Q: What does HSE give for O vacancy decorated with 2 H atoms near the amorphous Al$_2$O$_3$/amorphous InGaZn$_4$O$_7$ interface (1.0 Å into the amorphous InGaZn4O7 from interface 1) (remark: one site in one model; the passivant doesn't stay bonded at the defect)?
A: The total spin moment in charge state +4 is 0.00 μB.

Q: What does HSE give for interstitial H atom in the vicinity of the a-HfO$_2$/a-InGaZn$_4$O$_7$ interface (1.6 Å into the amorphous InGaZn4O7 from interface 2, bonded to 1 O at charge +1, bonded to 1 Hf + 2 Zn at charge -1) (remark: one site in one model)?
A: The total spin moment in charge state +1 is 0.00 μB, the shortest bond length of the H atom, to O, charge state +1 is 0.985 Å and the partial charge of the hydrogen atom from intrinsic atomic orbitals, charge state +1 is 0.35 e.

Q: What does r2SCAN+rVV10 give for free-standing monolayer h-BN with a single N vacancy (in a periodic sheet of 71 atoms)?
A: The total spin magnetic moment is 1 μB, the radius of the widest straight channel through the sheet (to the nuclei) is 1.39 Å, the out-of-plane buckling is 0.51 Å and the largest displacement of an atom as the defect relaxes is 0.36 Å.

Task: estimate the HSE result for H on Se's site in free-standing monolayer 1T-HfSe2 (remark: such sites, shapes and spins missed their lab check).
Answer: net spin polarization N_↑ − N_↓ in the +1 charge state 0.0 μB, shortest H–Hf bond length, charge state +1 2.30 Å and net Bader charge of H in the +1 charge state -0.66 e

Task: estimate the HSE result for an O vacancy with added F near the interface of amorphous Al2O3 on β-Ga2O3(-201) (1.1 Å into the amorphous Al2O3 from interface 1) (remark: one site in one model).
Answer: total spin moment in charge state +1 0.00 μB, shortest bond length of the F atom, to Al, charge state +1 1.826 Å and partial charge of the fluorine atom from intrinsic atomic orbitals, charge state +1 -0.46 e

Task: estimate the HSE result for a Si dangling bond (backed by three Si, a model of the Pb1 centre) with added O near the interface of Si$_4$O$_5$N$_2$/Si(001) (1.1 Å into the Si from interface 2) (remark: one site in one model; the passivant also bonds to other atoms).
Answer: total spin moment in charge state -1 0.00 μB, shortest bond length of the O atom, to Si, charge state -1 1.592 Å and partial charge of the oxygen atom from intrinsic atomic orbitals, charge state -1 -0.91 e

Q: What does HSE give for model 2 of the a-SiO$_2$/a-InGaZnO$_4$ interface with a nearby O vacancy and added S (1.3 Å into the amorphous InGaZnO4 from interface 2) (remark: one site in one model)?
A: The total spin moment in charge state 0 is 0.00 μB, the shortest bond length of the S atom, to Zn, charge state 0 is 2.264 Å and the partial charge of the sulfur atom from intrinsic atomic orbitals, charge state 0 is -0.50 e.

Q: What does HSE give for O-deficient site (V_O) with added H close to the a-Al$_2$O$_3$/a-SiO$_2$ interface (1.2 Å into the amorphous Al2O3 from interface 1) (remark: one site in one model)?
A: The total spin moment in charge state +1 is 0.00 μB, the shortest bond length of the H atom, to Al, charge state +1 is 1.687 Å and the partial charge of the hydrogen atom from intrinsic atomic orbitals, charge state +1 is -0.28 e.

Task: estimate the HSE result for Hf-substitutional W in freestanding ML 1T-HfS$_2$ (remark: such sites, shapes and spins missed their lab check).
Answer: net spin polarization N_↑ − N_↓ in the +2 charge state 0.0 μB, shortest W–S bond length, charge state +2 2.27 Å, net Bader charge of W in the +2 charge state 2.03 e, net spin polarization N_↑ − N_↓ in the +1 charge state 1 μB, net spin polarization N_↑ − N_↓ in the 0 charge state 2 μB and shortest W–S bond length, charge state 0 2.46 Å

Task: estimate the HSE result for O vacancy decorated with 2 F atoms near the amorphous Al$_2$O$_3$/amorphous InGaZnO$_4$ interface (6.6 Å into the amorphous InGaZnO4 from interface 2) (remark: one site in one model).
Answer: total spin moment in charge state 0 0.00 μB

Q: What does HSE06-D3(BJ) on r2SCAN+rVV10 geometries give for one Se atom on free-standing graphene with a six-atom hole (one ring) whose 6 rim atoms are replaced by N (where it lands)?
A: The total spin magnetic moment is 1 μB.

Task: estimate the HSE result for an N vacancy near the interface of Si3N4 on the polar faces of Al0.25Ga0.75N (5.8 Å into the Al0.25Ga0.75N from interface 2, the N face, (000-1), of Al0.25Ga0.75N against Si3N4, at a site bonded to 2 Al + 2 Ga) (remark: one site in one model).
Answer: total spin moment in charge state +3 0.00 μB and shortest Ga-Ga distance across the vacancy in charge state +3 3.89 Å

Q: What does HSE give for O-deficient site (V_O) with added F close to the a-Al$_2$O$_3$/a-In$_3$GaZn$_2$O$_8$ interface (6.7 Å into the amorphous In3GaZn2O8 from interface 2) (remark: one site in one model)?
A: The total spin moment in charge state +1 is 0.00 μB, the shortest bond length of the F atom, to In, charge state +1 is 2.119 Å and the partial charge of the fluorine atom from intrinsic atomic orbitals, charge state +1 is -0.51 e.

Q: What does HSE give for an N vacancy near the interface of pseudomorphic Al0.25Ga0.75N on GaN(0001) (4.1 Å into the Al0.25Ga0.75N from interface 2, the N face, (000-1), of GaN against Al0.25Ga0.75N, at a site bonded to 1 Al + 3 Ga) (remark: one site in one model)?
A: The total spin moment in charge state +1 is 0.00 μB and the shortest Ga-Ga distance across the vacancy in charge state +1 is 3.17 Å.

Q: What does HSE give for a missing O atom near the interface of Al$_2$O$_3$ with 4H-SiC(0001) (4.8 Å into the amorphous Al2O3 from interface 1, the Si face, (0001), of 4H-SiC against Al2O3, at a site bonded to 4 Al) (remark: one site in one model)?
A: The total spin moment in charge state 0 is 0.00 μB and the shortest Al-Al distance across the vacancy in charge state 0 is 2.55 Å.

Task: estimate the HSE result for interstitial H inside the layer in free-standing monolayer 2H-WS2 (remark: the same atoms are lower as another defect; such sites, shapes and spins missed their lab check).
Answer: net spin polarization N_↑ − N_↓ in the +1 charge state 0.0 μB, shortest H–W bond length, charge state +1 1.86 Å, net Bader charge of H in the +1 charge state -0.36 e, net spin polarization N_↑ − N_↓ in the 0 charge state 1 μB, shortest H–W bond length, charge state 0 1.82 Å and net Bader charge of H in the 0 charge state -0.31 e

Task: estimate the HSE result for a Si vacancy near the interface of SiO2 on 4H-SiC(11-20) (6.8 Å into the 4H-SiC from interface 2, at a site bonded to 4 C) (remark: one site in one model).
Answer: total spin moment in charge state -2 2 μB, shortest C-C distance across the vacancy in charge state -2 3.35 Å and maximum on-site spin moment from Hirshfeld partitioning, on C, charge state -2 0.54 μB

Q: What does HSE give for free-standing Janus WSSe ML (2H) containing C at one S site (remark: such sites, shapes and spins missed their lab check)?
A: The net spin polarization N_↑ − N_↓ in the +1 charge state is 1 μB, the shortest C–W bond length, charge state +1 is 1.98 Å, the net Bader charge of C in the +1 charge state is -1.05 e, the net spin polarization N_↑ − N_↓ in the 0 charge state is 0.0 μB, the shortest C–W bond length, charge state 0 is 2.02 Å and the net Bader charge of C in the 0 charge state is -1.05 e.

Q: What does HSE give for Pt-substitutional Ru in freestanding ML 1T-PtSe$_2$ (remark: the spin is unsure; such sites, shapes and spins missed their lab check)?
A: The net spin polarization N_↑ − N_↓ in the +1 charge state is 1 μB.

Q: What does HSE give for Re-doped 2H-MoS$_2$ monolayer (free-standing) with Re replacing Mo and a neighbouring adsorbed H atom (remark: such sites, shapes and spins missed their lab check)?
A: The net spin polarization N_↑ − N_↓ in the +1 charge state is 1 μB, the shortest Re–S bond length, charge state +1 is 2.34 Å, the net Bader charge of Re in the +1 charge state is 0.98 e, the shortest H–S bond length, charge state +1 is 1.37 Å, the elevation of the hydrogen atom above the sheet's outer plane of atoms with charge +1 is 1.14 Å and the net Bader charge of H in the +1 charge state is 0.05 e.

Q: What does HSE give for freestanding 1T-ZrSe$_2$ monolayer with one Sb adatom (remark: such sites, shapes and spins missed their lab check)?
A: The net spin polarization N_↑ − N_↓ in the -1 charge state is 0.0 μB, the shortest Sb–Se bond length, charge state -1 is 2.57 Å, the elevation of the antimony atom above the sheet's outer plane of atoms with charge -1 is 1.13 Å and the net Bader charge of Sb in the -1 charge state is 0.06 e.

Q: What does HSE give for Si substituting for Ga in free-standing monolayer GaSe (remark: such sites, shapes and spins missed their lab check)?
A: The net spin polarization N_↑ − N_↓ in the +1 charge state is 0.0 μB, the shortest Si–Se bond length, charge state +1 is 2.33 Å, the net Bader charge of Si in the +1 charge state is 1.43 e, the net spin polarization N_↑ − N_↓ in the 0 charge state is 1 μB, the shortest Si–Se bond length, charge state 0 is 2.36 Å and the net Bader charge of Si in the 0 charge state is 1.00 e.

Q: What does HSE give for a near-interfacial H_i defect in the SiO$_2$-on-Si(001) structure (model #2) (1.9 Å into the Si from interface 2, bonded to 2 Si at charge +1, bonded to 1 Si at charge -1) (remark: one site in one model)?
A: The total spin moment in charge state 0 is 1 μB, the shortest bond length of the H atom, to Si, charge state 0 is 1.493 Å, the partial charge of the hydrogen atom from intrinsic atomic orbitals, charge state 0 is -0.12 e and the maximum on-site spin moment from Hirshfeld partitioning, on Si, charge state 0 is 0.45 μB.

Task: estimate the HSE result for a Si dangling bond (backed by two Si and one O) with As in place of the Si near the interface of HfO2/SiO2 on Si(001) (0.6 Å into the Si from interface 1, the upper (001) face of Si against SiO2) (remark: one site in one model).
Answer: total spin moment in charge state 0 0.00 μB, shortest bond length of the As atom, to O, charge state 0 1.828 Å and partial charge of the arsenic atom from intrinsic atomic orbitals, charge state 0 0.37 e